Computed values

According to r2SCAN, an O atom (bonded to 2 In and 1 Ga; 2.82 Å from the defect) at an O vacancy (charge +2; the missing O was bonded to 1 In, 1 Ga and 1 Zn; nearest metals In at 1.7 Å, Zn at 2.1 Å, Zn at 3.0 Å, Ga at 3.1 Å and Ga at 3.4 Å) in amorphous form of InGaZnO4 (remark: not checked against measurements; a learned potential made the glass; includes a lasting rearrangement of the glass; without the cell's charged background, about 0.2 eV higher per unit of positive charge; with the core hole its sign may differ) has an initial-state O 1s binding-energy shift (relative to its element's mean in the defect-free film) of 0.34 eV and an initial-state O 1s binding-energy shift (relative to the same atom without the defect) of -0.08 eV.